DFT results

Compound, Space group, Theory, Result
Ba2Pd4GaSb3, P-4m2, r2SCAN, mean Bader atomic volume of barium 25.7 Å3; mean Bader atomic volume of palladium 22.4 Å3; mean Bader atomic volume of gallium 18.8 Å3; mean Bader atomic volume of antimony 25.9 Å3
Cs2RbAgBr5, Cmc21, r2SCAN+rVV10, mean Bader atomic volume of cesium 38.1 Å3; mean Bader atomic volume of rubidium 28.7 Å3; mean Bader atomic volume of silver 19.0 Å3; mean Bader atomic volume of bromine 39.8 Å3
PtSnS4, P2/m, r2SCAN+rVV10, mean Bader atomic volume of platinum 15.9 Å3; mean Bader atomic volume of tin 14.6 Å3; mean Bader atomic volume of sulfur 23.8 Å3
IrNb3S8, C2/m, r2SCAN+rVV10, mean Bader atomic volume of iridium 15.3 Å3; mean Bader atomic volume of niobium 11.9 Å3; mean Bader atomic volume of sulfur 22.5 Å3